## (100) tetragonal MnNi3 surface (No. 139), 8.8 Å thin film
GAM results
net moment: 1.4 μB/atom

## tetragonal MgNd2Ni2 (No. 127)
PBEsol+SOC results
net moment: 1.4 μB/atom

## NiWO4 (P2/c), (110) surface, 7.1 Å film
LDA+U results
remark: not the ground state
net moment: 0.3 μB/atom

## GaV2, (110)-oriented film, ~11 Å thick, outermost Ga replaced by Ge
DFT-LDA results
net moment: 0.1 μB/atom

## Co3PdNi2 (P3m1)
DFT (PBEsol) results
net moment: 1.1 μB/atom

## orthorhombic CoMoRh2 (No. 38)
DFT (PBEsol) results
net moment: 0.2 μB/atom

## tetragonal FeNiPdPt (No. 119)
BEEF-vdW results
net moment: 1.1 μB/atom

## NbCo2Ni (R-3m), (0001) surface, 18.5 Å film
DFT-LDA results
net moment: 0.2 μB/atom

## triclinic F12NiV2 (No. 2), two-dimensional (2D) nanosheet, 2 layers thick
HISS results
net moment: 0.1 μB/atom

## rhombohedral Ba2O6PrSb (No. 148)
r2SCAN meta-GGA results
net moment: 0.2 μB/atom

## monoclinic Al2Ga2Mn3 (No. 12)
N12 results
net moment: 1.0 μB/atom

## tetragonal PuOF (plutonium(III) oxyfluoride) (No. 129), (100) surface, 9.8 Å thin film
rMS-RPBEl results
net moment: 1.7 μB/atom

## ZrFeNiPd3 (R3m)
r2SCAN-L results
net moment: 0.6 μB/atom

## rhombohedral MnS2 (manganese disulphide) (No. 166), two-dimensional (2D) nanosheet, 2 layers thick
HSE06 hybrid DFT results
net moment: 1.0 μB/atom

## CoCu (Pmma)
r2SCAN meta-GGA results
net moment: 0.9 μB/atom

## triclinic CoLa2NiO5 (No. 2)
HISS results
net moment: 0.3 μB/atom

## NiPd3, (0001)-oriented film, ~9 Å thick, outermost Pd replaced by Co
DFT (PBEsol) results
net moment: 1.0 μB/atom

## (100) trirutile-type nickel tantalate surface, 7.1 Å thin film
HLE16 results
net moment: 0.2 μB/atom

## PrGeSi (Imma)
PBEsol+U+SOC results
remark: doubtful: the cells may differ in a second way, such as a distortion that only some of them made, so their differences needn't come from the stated change
net moment: 0.7 μB/atom

## BaSr2FeO5 (Immm), (010) surface, 11.7 Å film
r2SCAN meta-GGA results
remark: doubtful
net moment: 0.4 μB/atom

## HfZrVN3 (Imm2), (010) surface, 4.4 Å film
HSE06 hybrid DFT results
net moment: 0.4 μB/atom

## tetragonal Fe4GaHf5 (No. 123)
r2SCAN meta-GGA results
net moment: 0.2 μB/atom

## NbTaTi3, (110)-oriented film, thickness ≈ 10 Å, indices referred to the ordered cell, V substituted for the outermost Nb
BEEF-vdW results
net moment: 0.1 μB/atom

## (10-11) rhombohedral Pd2SnTi2 surface (No. 166), 3.7 Å thin film
DFT (PBEsol) results
net moment: 0.1 μB/atom

## (001) tetragonal Fe4Mn surface (No. 139), 14.0 Å thin film
DFT (PBEsol) results
net moment: 2.1 μB/atom

## (110) Heusler AlCo2Nb surface, 6.3 Å thin film
r2SCAN meta-GGA results
net moment: 0.3 μB/atom

## TiMnSe4 (C2/m), sheet, 1 layer
vdW-DF results
net moment: 0.5 μB/atom

## LuCrO4 (I41/amd)
DFT (PBEsol) results
net moment: 0.2 μB/atom

## (010) monoclinic MnPtRh3 surface (No. 11), 3.8 Å thin film
DFT (PBEsol) results
remark: not the ground state
net moment: 0.7 μB/atom

## orthorhombic MnPd3PtZn3 (No. 47)
DFT (PBEsol) results
net moment: 0.6 μB/atom

## monoclinic Ni2V2O7 (nickel(II) pyrovanadate) (No. 12)
DFT (PBEsol) results
net moment: 0.4 μB/atom

## triclinic Co4FeNi7 (No. 2)
r2SCAN+rVV10 results
net moment: 1.3 μB/atom